First-principles data

crystal  symmetry  case  method  total magnetic moment per cell [Bohr magnetons]  highest spin moment of any atom [Bohr magnetons]
aluminum tantalate  P2/c  V$_\text{Ta}$[0] defect, supercell size: 24 atoms  PBEsol  5  0.731